First-principles data

- triclinic K₄Ge₂SiTe₆ [P1]: GGA-PBEsol density ρ 4.09 g cm⁻³
- rhombohedral LuCrSeS [R3m]: r²SCAN density ρ 5.19 g cm⁻³, cohesive energy 4.60 eV/atom
- hexagonal CaBeB [P6̄m2]: GGA-PBE density ρ 2.24 g cm⁻³, E_hull (compound itself excluded from the hull) 428 meV atom⁻¹, cohesive energy 3.73 eV/atom, DOS(E_F) 0.54 per eV per atom
- tetragonal CaNiBN [P4/nmm]: r²SCAN density ρ 4.40 g cm⁻³, E_hull (compound itself excluded from the hull) -63 meV atom⁻¹, cohesive energy 5.41 eV/atom, DOS(E_F) 0.12 per eV per atom [lab value: density 4.309 g/cm³ (tetragonal, from X-ray cell)]
- tetragonal KYNi₃As₃O [P4/mmm]: r²SCAN density ρ 5.59 g cm⁻³, E_hull (compound itself excluded from the hull) 19 meV atom⁻¹, cohesive energy 4.52 eV/atom, DOS(E_F) 0.47 per eV per atom
- Sr3InRhO6 [R-3c]: r²SCAN+rVV10 density ρ 6.33 g cm⁻³, E_hull (compound itself excluded from the hull) -57 meV atom⁻¹, cohesive energy 5.30 eV/atom
- cubic MgZn [Pm3̄m]: r²SCAN density ρ 4.29 g cm⁻³, E_hull (compound itself excluded from the hull) 55 meV atom⁻¹, cohesive energy 1.66 eV/atom, DOS(E_F) 0.29 per eV per atom
- trigonal Li₂MgSe₂ [P3̄m1]: r²SCAN+rVV10 density ρ 3.52 g cm⁻³, E_hull (compound itself excluded from the hull) 21 meV atom⁻¹, cohesive energy 3.51 eV/atom
- tetragonal InSn₂Ta₃O₁₀ [P4/mmm]: r²SCAN density ρ 7.48 g cm⁻³, E_hull (compound itself excluded from the hull) 205 meV atom⁻¹, cohesive energy 6.15 eV/atom
- CsVWO6 [Cm]: r²SCAN density ρ 5.36 g cm⁻³, E_hull (compound itself excluded from the hull) 57 meV atom⁻¹, cohesive energy 5.79 eV/atom
- fluorite-type PtAl2 [Fm-3m]: r²SCAN+rVV10 density ρ 8.10 g cm⁻³, E_hull (compound itself excluded from the hull) -19 meV atom⁻¹, cohesive energy 5.46 eV/atom, DOS(E_F) 0.38 per eV per atom [lab value: density 7.963 g/cm³ (X-ray)]
- tetragonal CsBH₄ [P4₂/nmc]: r²SCAN+rVV10 density ρ 2.58 g cm⁻³, E_hull (compound itself excluded from the hull) -126 meV atom⁻¹, cohesive energy 3.21 eV/atom [lab value: CsBH4 (Fm-3m): density 2.4 g/cm³]
- tetragonal LiCa₂Si₂ [P4/mbm]: r²SCAN density ρ 2.01 g cm⁻³, E_hull (compound itself excluded from the hull) 88 meV atom⁻¹, cohesive energy 3.45 eV/atom, DOS(E_F) 0.29 per eV per atom
- monoclinic SiF₂ [C2/m]: r²SCAN+rVV10 density ρ 2.47 g cm⁻³, cohesive energy 4.83 eV/atom
- rhombohedral BiBO₃ [R3m]: r²SCAN density ρ 7.19 g cm⁻³, E_hull (compound itself excluded from the hull) 44 meV atom⁻¹, cohesive energy 5.34 eV/atom
- monoclinic Ca₅Sb₂As₆ [C2/m]: r²SCAN density ρ 4.21 g cm⁻³, cohesive energy 3.49 eV/atom
- trigonal Co₃Al₂Si₄ [P3̄m1]: r²SCAN density ρ 4.80 g cm⁻³, E_hull (compound itself excluded from the hull) 70 meV atom⁻¹, cohesive energy 4.80 eV/atom, DOS(E_F) 0.50 per eV per atom
- tetragonal Hg₂Nb₂O₇ [I4₁md]: r²SCAN density ρ 8.02 g cm⁻³, E_hull (compound itself excluded from the hull) -13 meV atom⁻¹, cohesive energy 5.07 eV/atom
- monoclinic CsTaMoO₆ [Cc]: r²SCAN density ρ 5.91 g cm⁻³, E_hull (compound itself excluded from the hull) -33 meV atom⁻¹, cohesive energy 6.09 eV/atom
- Ag6O [P-3m1]: r²SCAN+rVV10 density ρ 10.09 g cm⁻³, E_hull (compound itself excluded from the hull) 75 meV atom⁻¹, cohesive energy 3.13 eV/atom, DOS(E_F) 0.37 per eV per atom
- monoclinic NaSH [P2₁/m]: r²SCAN+rVV10 density ρ 1.89 g cm⁻³, E_hull (compound itself excluded from the hull) -96 meV atom⁻¹, cohesive energy 3.00 eV/atom [lab value: NaSH (rhombohedral, R-3m): density 1.79 g/cm³]
- hexagonal Y₂O₂S [P6₃/mmc]: r²SCAN density ρ 4.86 g cm⁻³, E_hull (compound itself excluded from the hull) 12 meV atom⁻¹, cohesive energy 6.88 eV/atom [lab value: Y2O2S (P-3m1): density 4.9 g/cm³ (Tb-activated phosphor)]
- tetragonal Hf₂Cu₂In [P4/mbm]: r²SCAN density ρ 11.39 g cm⁻³, E_hull (compound itself excluded from the hull) 12 meV atom⁻¹, cohesive energy 4.85 eV/atom, DOS(E_F) 0.52 per eV per atom
- chalcopyrite CuInS2 [I-42d]: r²SCAN density ρ 4.74 g cm⁻³, E_hull (compound itself excluded from the hull) -49 meV atom⁻¹ [lab value: density 4.73 g/cm³ (tetragonal)]
- Pb(IO3)2 [Pbcn]: r²SCAN+rVV10 density ρ 6.68 g cm⁻³, cohesive energy 3.23 eV/atom [lab value: density 6.5 g/cm³ (orthorhombic, 298 K)]
- orthorhombic Pd₂AgAuH₂ [Cmmm]: r²SCAN density ρ 12.37 g cm⁻³, E_hull (compound itself excluded from the hull) 54 meV atom⁻¹, cohesive energy 3.24 eV/atom, DOS(E_F) 0.17 per eV per atom
- monoclinic ScRhPd₂H₂ [C2]: r²SCAN density ρ 9.02 g cm⁻³, E_hull (compound itself excluded from the hull) 23 meV atom⁻¹, cohesive energy 4.28 eV/atom, DOS(E_F) 0.19 per eV per atom
- hexagonal Li₄PdPt₃ [P6̄m2]: r²SCAN+rVV10 density ρ 11.10 g cm⁻³, E_hull (compound itself excluded from the hull) 5 meV atom⁻¹, cohesive energy 4.20 eV/atom, DOS(E_F) 0.28 per eV per atom
- orthorhombic Sr₂Mg₂Zn [Immm]: r²SCAN density ρ 2.99 g cm⁻³, E_hull (compound itself excluded from the hull) 86 meV atom⁻¹, cohesive energy 1.76 eV/atom, DOS(E_F) 0.73 per eV per atom
- orthorhombic Pb₃Ti₂O₇ [Imm2]: r²SCAN+rVV10 density ρ 8.30 g cm⁻³, E_hull (compound itself excluded from the hull) 38 meV atom⁻¹, cohesive energy 5.60 eV/atom
- TaNbB4 [P6/mmm]: r²SCAN density ρ 9.57 g cm⁻³, E_hull (compound itself excluded from the hull) 31 meV atom⁻¹, cohesive energy 7.25 eV/atom, DOS(E_F) 0.32 per eV per atom
- orthorhombic SrHg₂Sb [Cmcm]: r²SCAN density ρ 8.96 g cm⁻³, cohesive energy 1.86 eV/atom, DOS(E_F) 0.29 per eV per atom